| compound | space group | system | functional | remark | result |
|---|---|---|---|---|---|
| MgZnO2 | Cmmm | neutral Zn vacancy (site 2 of 2), 24-atom cell | GGA-PBEsol | doubtful: the moment doesn't fit the electron count, so bands are partly filled on this k-mesh | total magnetic moment per cell 1.193 μ_B; maximum local spin moment 0.170 μ_B |
| LiFeO3 | P1 | Mn substituting for Fe (site 2 of 2), 1 in 6 | vdW-DF-cx | not the ground state; doubtful: the moment doesn't fit the electron count, so bands are partly filled on this k-mesh | total magnetic moment per cell 16.85 μ_B; maximum local spin moment 2.230 μ_B |
| BGaIn₂P₄ | Pm | neutral P vacancy defect (site 4 of 4), 32-atom simulation cell | r2SCAN+D4 | doubtful: the moment doesn't fit the electron count, so bands are partly filled on this k-mesh | total magnetic moment per cell 0.833 μ_B; maximum local spin moment 0.126 μ_B |
| Ba5Bi2O2 | P4/mmm | neutral Ba vacancy (13-fold site), 36-atom cell | r2SCAN+rVV10 | doubtful | total magnetic moment per cell 0.000 μ_B |
| GeInSbTe₄ | R3m | neutral Sb vacancy defect, 28-atom simulation cell | N12-SX | doubtful | total magnetic moment per cell 0.249 μ_B; maximum local spin moment 0.044 μ_B |
| F₅KORb₂V | I4mm | Ba-on-Rb substitution, 1 of 6 replaced | WC | - | total magnetic moment per cell 4 μ_B; maximum local spin moment 0.977 μ_B |
| FH₃K₄ | I4/mmm | neutral H vacancy defect (site 2 of 2), 32-atom simulation cell | mBEEF | - | total magnetic moment per cell 1.001 μ_B; maximum local spin moment 0.010 μ_B |
| Mo₃S₅Te | - | I-on-S substitution (site 3 of 5) in a sheet, 1 of 15 replaced | HSE | - | total magnetic moment per cell 1 μ_B; maximum local spin moment 0.621 μ_B |
| geikielite (MgO₃Ti) | R3̄ | Lu-on-Mg substitution, 1 of 8 replaced | r²SCAN | - | total magnetic moment per cell 1 μ_B; maximum local spin moment 0.393 μ_B |
| O1-NiO2 | P-3m1 | Cu substituting for Ni, 1 in 9 | vdW-DF-cx | - | total magnetic moment per cell 1 μ_B; maximum local spin moment 0.374 μ_B |
| Li₅NbO₅ | C2/c | neutral Li vacancy defect (site 1 of 3), 44-atom simulation cell | r²SCAN | - | total magnetic moment per cell 1 μ_B; maximum local spin moment 0.241 μ_B |
| KSe | P-62m | neutral K interstitial, 36-atom cell | r2SCAN+D3(BJ)-ATM | doubtful: the moment doesn't fit the electron count, so bands are partly filled on this k-mesh | total magnetic moment per cell 0.765 μ_B; maximum local spin moment 0.043 μ_B |
| Cu2MnSiSe4 | I-42m | B substituting for Si, 1 in 4 | vdW-DF-cx | - | total magnetic moment per cell 19 μ_B; maximum local spin moment 4.496 μ_B |
| AgCuSc₄ | P4/mmm | Cd-on-Cu substitution, 1 of 4 replaced | HSE | doubtful | total magnetic moment per cell 12.19 μ_B |
| ordered CdS₀.₅Te₀.₅ | Pm | Ag-on-Cd substitution (site 4 of 6), 1 of 12 replaced | r²SCAN | doubtful: the moment doesn't fit the electron count, so bands are partly filled on this k-mesh | total magnetic moment per cell 0.555 μ_B; maximum local spin moment 0.090 μ_B |
| ordered Ga₀.₈₇₅Al₀.₁₂₅As | R3 | Ti-on-Ga substitution (site 3 of 3), 1 of 14 replaced | TASK | - | total magnetic moment per cell 1 μ_B; maximum local spin moment 0.826 μ_B |
| Cl₂CsTl | R3m | Cd-on-Tl substitution, 14.3% Cd doping | DFT-LDA | - | total magnetic moment per cell 1 μ_B; maximum local spin moment 0.246 μ_B |
| O₆ScY₃ | R3̄ | Zn-on-Sc substitution (site 1 of 2), 1 of 4 replaced | r2SCAN+D3(BJ) | - | total magnetic moment per cell 1 μ_B; maximum local spin moment 0.136 μ_B |
| ordered Cs₀.₂Rb₀.₈I | Immm | Te-on-I substitution (site 1 of 3), 1 of 15 replaced | r²SCAN | - | total magnetic moment per cell 1 μ_B |
| B1 BaO | - | Si-on-O substitution, 12.5% Si doping | r2SCAN+D3(BJ)-ATM | - | total magnetic moment per cell 2 μ_B; maximum local spin moment 1.094 μ_B |
| MoO₄Zn | P2/c | Sn-on-Mo substitution, 1 of 4 replaced | r²SCAN | - | total magnetic moment per cell 2 μ_B; maximum local spin moment 0.733 μ_B |
| wolframite-type NiMoO4 | P2/c | Nb substituting for Mo, 1 in 4 | Hartree-Fock | - | total magnetic moment per cell 7 μ_B; maximum local spin moment 1.871 μ_B |
| RhScZn₄ | F4̄3m | neutral antisite Sc on the Rh sublattice, 24-atom simulation cell | r2SCAN+D3(BJ)-ATM | doubtful | total magnetic moment per cell 0.370 μ_B; maximum local spin moment 0.117 μ_B |
| Cd3Hg3SeTe5 | P3m1 | neutral Cd vacancy (site 2 of 3), 36-atom cell | TASK | doubtful: the moment doesn't fit the electron count, so bands are partly filled on this k-mesh | total magnetic moment per cell 0.887 μ_B; maximum local spin moment 0.117 μ_B |
| AlO₄V | F4̄3m | Cd-on-Al substitution, 1 of 8 replaced | r²SCAN | - | total magnetic moment per cell 1 μ_B; maximum local spin moment 0.093 μ_B |
| V2SiN2S2 | P-6m2 | neutral Si-on-S antisite, 28-atom cell | GGA-PBEsol | doubtful | total magnetic moment per cell 0.203 μ_B; maximum local spin moment 0.035 μ_B |
| y-O₇Si₂Y₂ | - | W-on-Y substitution, 1 of 8 replaced | rMS-RPBEl | - | total magnetic moment per cell 3.001 μ_B; maximum local spin moment 2.369 μ_B |
| RbK3Cu2As2 | Pm | neutral As vacancy (8-fold site), 32-atom cell | r2SCAN+D4 | - | total magnetic moment per cell 1 μ_B; maximum local spin moment 0.051 μ_B |
| ordered Hf₀.₂₅Zr₀.₇₅SSe | P3 | Sb-on-S substitution (next to 1 Hf and 2 Zr), 1 of 12 replaced | r2SCAN+D3(BJ) | - | total magnetic moment per cell 1 μ_B; maximum local spin moment 0.304 μ_B |
| AlFeRuTa | F4̄3m | Co-on-Fe substitution, 1 of 8 replaced | GGA-PBEsol | doubtful | total magnetic moment per cell 0.185 μ_B; maximum local spin moment 0.050 μ_B |
| AlO₆Y₃ | R3̄ | neutral Y self-interstitial, 40-atom simulation cell | DFT-LDA | - | total magnetic moment per cell 1 μ_B; maximum local spin moment 0.150 μ_B |
| Br₆Cs₂Np | Fm3̄m | Cl-on-Br substitution, 1 of 24 replaced | vdW-DF2 | not the ground state | total magnetic moment per cell 12 μ_B; maximum local spin moment 3.208 μ_B |